* ordered Mg$_{0.25}$Cd$_{0.5}$Zn$_{0.25}$Se(1 1 0) surface [#82], Se termination above MgCd, from the bulk band edges: r2SCAN+rVV10 electron affinity 4.3 eV
* NaH$_{3}$Se$_{2}$O$_{6}$(0 1 1) surface [#14], H termination above Se, O, O and H, from the bulk band edges: r2SCAN electron affinity 2.2 eV
* scheelite-type BaWO$_{4}$(1 0 1) surface, Ba termination above O, from the bulk band edges: HSE06 electron affinity 0.3 eV
* Al$_{2}$Si$_{2}$O$_{7}$(0 0 1) surface [#15], Al termination above 2 O, from the bulk band edges: r2SCAN electron affinity 0.9 eV
* Ba2TeSe5 [Cm], (110) surface, ending in Se over BaSe2, from the bulk band edges: HSE06 electron affinity 4.2 eV
* SrLaAgTe$_{3}$(0 0 1) surface [#63], half a layer of SrAgTe termination above Te, from the bulk band edges: r2SCAN+rVV10 electron affinity 3.8 eV
* KMnO4 (permanganate of potash) [Pnma], (210) face, O-terminated, with O and KMnO2 beneath, from the bulk band edges: r2SCAN electron affinity 5.9 eV
* K$_{4}$B$_{10}$O$_{15}$(OH)$_{4}$(1 1 0) surface [#15], half a layer of O termination above H, O (out of B$_{2}$O$_{5}$), B (out of KB$_{2}$OH), O (out of 3 O), half a layer of B, 2 O (out of 3 O), KBOH (out of KB$_{2}$OH), B$_{2}$O$_{4}$ (out of B$_{2}$O$_{5}$), BH, B, half a layer of O and K$_{2}$BO$_{3}$, from the bulk band edges: HSE06 electron affinity 1.5 eV
* AgScCr$_{2}$O$_{8}$(1 0 0) surface [#119], O termination above O and AgScCr$_{2}$O$_{4}$, from the bulk band edges: HSE06 electron affinity 5.5 eV
* Cs$_{2}$SiAs$_{2}$(1 1 0) surface [#72], Cs termination above As, from the bulk band edges: HSE06 (remark: The ionisation energy lies outside the usual range, so it may be wrong) electron affinity 0.0 eV
* C16H17ClO2Sn [Cc], (010) surface, ending in H over H (out of HC), C2Cl (out of HC4Cl), H (out of H2C), C (out of HC2), HC, HC, HC (out of HC2), HC (out of H2C), O, H, HC2 (out of HC4Cl), H3C, C (out of HC), H and Sn, from the bulk band edges: r2SCAN+rVV10 electron affinity 1.8 eV
* Ba$_{2}$LaSbO$_{6}$(01-12) surface [#148], O termination above 2 Ba, from the bulk band edges: r2SCAN electron affinity -0.6 eV
* AgCuAl$_{2}$Se$_{4}$(0 0 1) surface [#121], Ag (out of AgCu) termination above 2 Se, from the bulk band edges: HSE06 electron affinity 3.3 eV
* yavapaiite-type BaHf(PO$_{4}$)$_{2}$(1 0 1) surface, O termination above O and 2 O, from the bulk band edges: HSE06 electron affinity 1.8 eV
* MgNb2O6 [P42/mnm], (100) surface, ending in 3 O over MgNb2, from the bulk band edges: HSE06 electron affinity 5.1 eV
* Ba$_{2}$Sn(1 0 1) surface [#62], BaSn termination above Ba, from the bulk band edges: HSE06 electron affinity 2.3 eV